{"compound": "initially bare diamond(100), with symmetric dimers (2×1), after adsorbing 15.8 O per nm²", "system": "1.01 nm² cell", "method": "r2SCAN+rVV10", "remark": "a rebuilt layer, which a real surface needn't reach; from a provisional projection; r2SCAN+rVV10's magnetism here may be an artefact", "mean ICOHP in the starting surface of the carbon–carbon back bonds that remain intact, surface C subsequently bonded to 1 added O [eV]": -10.91, "average back-bond ICOHP to C after surface modification (unbroken bonds, surface C with 1 added O) [eV]": -10.46}
{"compound": "4H-SiC(0001), with one H on each top Si atom, after adsorbing 1.0 HCl per nm²", "system": "0.98 nm² cell", "method": "r2SCAN+rVV10", "remark": "a rebuilt layer, which a real surface needn't reach; from a provisional projection; on the hexagonally stacked one of this polytype's two terraces", "back-bond strength as mean ICOHP before modification, Si–C bonds that stay intact at surface Si bonding to 1 added Cl [eV]": -7.02, "back-bond strength as mean ICOHP after modification, intact Si–C bonds of surface Si bonded to 1 added Cl [eV]": -7.27}